OH-terminated amorphous SiO2 (4.1 OH nm⁻²), C atom (in C6H16HfN2; bonded to 2 H, N and C; one of 2 alike) of the adsorbed product of the step O-H* + O-Hf(NEtMe)3* → (O)2Hf(NEtMe)2* + HNEtMe (earlier: Hf(NEtMe)4 binds at O-H and loses NEtMe as HNEtMe), coverage 0.69 per nm² by HSE06 ΔSCF on r2SCAN+rVV10 geometries (remark: not checked against measurements; one small patch, and a learned potential made the glass; the surface is metastable, as it has a lower form; the product may have lower forms) -> EB(C 1s) − EB(C 1s of C bonded to 2 H, N and C in gas-phase Hf(NEtMe)4) 0.20 eV
hydroxylated monoclinic HfO2(-111), with 2.3 terminal OH and 2.3 bridging OH per nm², C atom (bonded to 2 H, C and Si) of intact adsorbed Si(nPr)(OMe)3, coverage 0.76 per nm² by PBEsol ΔSCF on r2SCAN+rVV10 geometries (remark: not checked against measurements) -> core-level C 1s binding-energy shift (relative to C bonded to 2 H, C and Si in gaseous Si(nPr)(OMe)3) -0.92 eV
bare Ru(0001), C atom (bonded to 3 H and C; one of 3 alike) of intact adsorbed (2,4-dimethylpentadienyl)(ethylcyclopentadienyl)ruthenium, coverage 0.99 per nm² by r2SCAN ΔSCF on r2SCAN+rVV10 geometries (remark: not checked against measurements; partly dissociated, with a bond stretched by over 18%) -> core-level C 1s binding-energy shift (relative to C bonded to 3 H and C in gaseous Ru(EtCp)(dmpd), 1.51 Å from its heavy neighbour, after adding the adsorbate-free surface's work function) -0.18 eV, initial-state part of the C 1s shift (relative to C bonded to 3 H and C in gaseous Ru(EtCp)(dmpd), 1.51 Å from its heavy neighbour, after adding the adsorbate-free surface's work function) 1.65 eV, final-state (screening) part of the C 1s shift (relative to C bonded to 3 H and C in gaseous Ru(EtCp)(dmpd), 1.51 Å from its heavy neighbour, after adding the adsorbate-free surface's work function) -1.83 eV
adsorbate-free Si(100) with buckled Si-Si dimers in a p(2×2) arrangement, C atom (bonded to 3 H and C; one of 2 alike) of intact adsorbed AlMe2(OiPr), coverage 0.85 per nm² by HSE06 ΔSCF on r2SCAN+rVV10 geometries (remark: not checked against measurements; at best metastable, as a reacted form is lower) -> carbon 1s core-electron binding energy shift (ΔCEBE) relative to C bonded to 3 H and one C in gaseous (CH3)2AlOCH(CH3)2 -0.54 eV